Q: What does r²SCAN give for SrUS$_{3}$ (Pnma, No. 62)?
A: The uranium site moment is 1.93 μB.

Task: estimate the r²SCAN result for Fe6Ge2B (P-62m).
Answer: germanium site moment -0.09 μB and boron site moment -0.20 μB

Task: estimate the r²SCAN result for VWCo$_{6}$ (P-6m2, No. 187).
Answer: vanadium site moment -0.99 μB and tungsten site moment -0.30 μB

Task: estimate the r²SCAN result for GaPuF$_{6}$ (R-3m, No. 166).
Answer: plutonium site moment 4.40 μB

Task: estimate the r²SCAN result for MnFe6Co2 (C2/m).
Answer: manganese site moment 3.31 μB and cobalt site moment 1.96 μB

Q: What does r2SCAN+U give for Mg30CoAlO32 (P4/mmm)?
A: The cobalt site moment is 1.83 μB.

Task: estimate the r2SCAN+rVV10 result for U$_{2}$ZrSe$_{6}$ (C2/m, No. 12).
Answer: uranium site moment 1.97 μB and zirconium site moment 0.04 μB

Q: What does r²SCAN give for Ti$_{4}$CoNi$_{3}$ (Pmma, No. 51)?
A: The cobalt site moment is -1.46 μB.

Task: estimate the r²SCAN result for CrCo$_{2}$Ni$_{6}$ (Fmmm, No. 69).
Answer: chromium site moment -2.62 μB and cobalt site moment 1.90 μB

Task: estimate the r²SCAN result for Ni3In (Pm-3m).
Answer: nickel site moment 0.36 μB

Q: What does r2SCAN+rVV10 give for Ba$_{3}$Ru$_{2}$O$_{7}$ (Cmmm, No. 65)?
A: The ruthenium site moment is 1.16 μB.

Q: What does r²SCAN give for Hf$_{2}$CrZn (P4/mmm, No. 123)?
A: The hafnium site moment is -0.21 μB and the chromium site moment is 2.16 μB.

Q: What does r²SCAN give for MgMnAu2 (P4/mmm)?
A: The manganese site moment is 4.23 μB and the gold site moment is 0.05 μB.

Q: What does r²SCAN give for MgCd$_{2}$NpO$_{6}$ (P2$_{1}$/c, No. 14)?
A: The neptunium site moment is 1.01 μB.

Task: estimate the r²SCAN result for Mn$_{3}$GaN (Pm-3m, No. 221).
Answer: gallium site moment -0.08 μB

Task: estimate the r²SCAN result for NaCoVSe$_{3}$ (P2$_{1}$/m, No. 11).
Answer: cobalt site moment 2.05 μB and vanadium site moment -1.56 μB